First-principles data

| Compound | Space group | Case | Functional | Remark | Result |
|---|---|---|---|---|---|
| triclinic Mo2RuTe4(100) | P-1, triclinic | 13.8 Å film | PET-OMAD-S (machine-learned potential) | - | specific surface energy 0.28 J/m^2 |
| MnNiN2 | I-42d | (110) surface, 7.5 Å film | HSEsol | - | E_vac − EF 5.21 eV |
| orthorhombic ordered Ta0.25Nb0.75N | Amm2, orthorhombic | bismuth replacing niobium (site 2 of 3), 1 in 9 | AM05 | - | calculated energy gap between occupied and unoccupied states 0.000 eV |
| monoclinic strontium iron niobate | P2_1/c, monoclinic | - | r²SCAN+rVV10 | not the ground state; doubtful | electron effective mass 0.76 m₀ |
| tetragonal MgScIr4Ga2 | P4/mmm, tetragonal | - | r²SCAN+SOC | - | mean density of states in a window of roughly ±0.4 eV centred on EF 0.188 states/eV per atom |
| monoclinic BaMg11Zn | C2/m, monoclinic | neutral magnesium interstitial, 52-atom cell, from the pure elements | HSE06 | doubtful: it includes the strain energy of another functional's geometry | energy of formation 1.18 eV |
| hexagonal Ru2IrCo | P-6m2, hexagonal | - | r2SCAN | - | mean density of states in a window of roughly ±0.4 eV centred on EF 0.977 states/eV per atom; spin polarization near EF 1.34 %; largest local spin magnetic moment μ_spin 1.578 μ_B |
| HfSe3 | P21/m | sheet, 2 layers | rVV10 | - | conduction band minimum below the vacuum level 5.26 eV |